V2TiC3 (space group P-3m1), spin-orbit: if heavy by phonons alone in r2SCAN, at 300 K → phonon contribution to the electrical resistivity at 300 K 49.03 μΩ-cm, conduction-electron mean free path at 300 K calculated with r2SCAN plus any correction for spin-orbit interaction 2.9 nm
Ga2Te3 (space group Cc) by r2SCAN → dh 2.01 pC/N, largest shear piezoelectric strain constant 7.1 pC/N, maximum thickness-shear electromechanical coupling coefficient k² 0.5 %
In16Ni3Ca4 (space group Pmm2) by r2SCAN, with independent particles → imaginary part of the film's refractive index at 193 nm 1.96, index of refraction of the film at 193 nm 0.62, thickness needed to block 193 nm light to OD 3 60 nm
Sc2PbTe4 (space group P2/m) by r2SCAN → D_calc 5.82 g/cm^3, energy above the lowest-energy combination of other phases 33 meV/atom, cohesive energy 3.99 eV/atom
Cu10YLa (space group Pmmm) by r2SCAN → shear modulus μ 40 GPa, modulus of elasticity 108 GPa
UMgSr2O6 (space group P2_1/c) by r2SCAN → ΔHf -3.31 eV/atom
BeHgSe2 (space group I-42d) by PBEsol, with HSE06's band energies → n-type weighted mobility μn(md*/m0)^(3/2) 26 cm²/Vs, electron mobility μn parallel to c (tetragonal, trigonal or hexagonal symmetry) 330 cm²/Vs
Cr2Ti2C3 (space group C2/m) by r2SCAN → ΔHf -0.54 eV/atom
Co5MoTi6 (space group Immm) by r2SCAN → ΔHf -0.35 eV/atom
BiY3S6 (space group P2_1/m) by r2SCAN+rVV10 → calculated VBM–CBM gap 2.22 eV
MgSb2O6 (space group P-31m), temperature: 300 by HSE06 → largest principal value of the lattice thermal conductivity tensor at 300 K (HSE06, phonon BTE) 14.25 W m-1 K-1, isotopically pure mean κL at 300 K (HSE06, BTE) 11.83 W m-1 K-1, proportion of heat-carrying phonon scattering due to 4-phonon interactions at 300 K (Peierls-Boltzmann equation, HSE06 hybrid functional) 5.4 %, phonon mean free path at 50% cumulative lattice thermal conductivity at 300 K (BTE, HSE06) 39.6 nm, aa component of the lattice thermal conductivity tensor at 300 K (phonon Boltzmann equation, DFT-HSE06) 14.25 W m-1 K-1, b-axis lattice thermal conductivity at 300 K (HSE06, phonon BTE) 14.25 W m-1 K-1
n = 2 Ruddlesden–Popper Ti2Sr3O7 by r2SCAN+rVV10 → shear modulus μ 95 GPa, modulus of elasticity 238 GPa